{"compound": "TbNiZn", "space_group": "Pnma", "method": "DFT (r2SCAN)", "volume [Å³ per atom]": 17}
{"compound": "Cs2LiAgTe2", "space_group": "P-4m2", "system": "(0 0 1) slab", "method": "HSE06, as a correction to r2SCAN+rVV10", "ionisation energy by HSE06 [eV]": 2.28, "electron affinity by HSE06 at the most stable face [eV]": 0.16}
{"compound": "Mg2ZnTe3", "space_group": "Cc", "method": "r2SCAN+rVV10", "computed least direct gap [eV]": 2.60}
{"compound": "IrSiTe", "space_group": "C2/c", "system": "(111) surface", "method": "r2SCAN+rVV10", "surface energy [J/m²]": 1.3}
{"compound": "Na3TeF", "space_group": "Pm-3m", "method": "DFT (r2SCAN)", "formation energy [eV per atom]": -1.9}
{"compound": "Li31MnO8Cl16", "space_group": "P4mm", "method": "DFT (r2SCAN)", "density [g/cm³]": 2.10, "cohesive energy [eV/atom]": 3.65}
{"compound": "HgSiS3", "space_group": "Pnma", "method": "hybrid DFT (HSE06)", "computed band gap [eV]": 2.9}
{"compound": "SrZn5", "space_group": "P6/mmm", "system": "(21-31) slab", "method": "DFT (r2SCAN)", "work function [eV]": 3.6}
{"compound": "MnFeVSb2(PO4)6", "space_group": "P1", "method": "r2SCAN+U", "density [g/cm³]": 3.64, "energy above competing phases [meV/atom]": 40}
{"compound": "Hf4N5", "space_group": "I4/m", "method": "DFT (r2SCAN)", "formation energy [eV per atom]": -1.9}
{"compound": "CaCeSc4Nb6O24", "space_group": "P-1", "system": "element: O", "method": "DFT (r2SCAN)", "energy of a vacancy of O in a face [eV]": 4.26}
{"compound": "Cs2CaMgCl6", "space_group": "Fm-3m", "method": "r2SCAN+rVV10", "hole self-trapping energy [eV]": 0.71, "depth of the self-trapped hole's level [eV]": 2.27}